BaCaAg2 (space group P4/mmm) by r2SCAN => lightness in the CIE L*a*b* color space 74, redness (a*) 0.00, CIELAB b* (+ yellow, − blue) -9, C* (CIELAB color) 9